Computed values

| crystal | symmetry | functional | electron effective mass [m_e] |
|---|---|---|---|
| C10H8O5 | P-1 | r²SCAN+rVV10 | 7.20 |
| Ba3YAs3 | P21/c | r²SCAN+rVV10 | 1.50 |
| Sr2InGaO5 | Cmc21 | r²SCAN | 0.34 |
| CsSr2OsO5 | Immm | r²SCAN | 2.10 |
| Ba3Al2P4 | Pnma | r²SCAN+rVV10 | 1.10 |
| SrSO4 | I41/a | r²SCAN | 0.47 |
| C7H5N | Pc | r²SCAN+rVV10 | 2.60 |